First-principles data

When Ag2Al2S6Sn (No. 12) is calculated with r2SCAN shifted to the HSE06 gap, the calculated absorption onset energy minus bandgap is 0.62 eV, the optical absorption edge at 10 μm⁻¹ (direct transitions only) is 3.47 eV, the α at 589 nm (direct transitions only) is 0.00 per μm and the theoretical maximum power conversion efficiency of a 0.5 μm thick solar cell from direct absorption is 3.8 %.
When ordered CaGa1.5Al0.5 (No. 8) is calculated with r²SCAN, the intraband plasma frequency is 3.23 eV, the rms electron group velocity at EF is 5.67 ×10⁵ m/s, the resistivity–mean free path product (ρλ) is 28.7 ×10⁻¹⁶ Ω m², the lowest Drude plasma frequency is 2.69 eV, the largest principal plasma frequency is 3.57 eV and the ρλ along the most favorable axis is 24.9 ×10⁻¹⁶ Ω m².
When Bi2Pb3Se6 (No. 166) is calculated with r2SCAN+rVV10, the effective mass of electrons is 0.23 m_e.
We ran HSE06 on zinc metagermanate ilmenite and found that its calculated min. direct gap is 4.61 eV and its calculated Eg^SOC is 4.42 eV.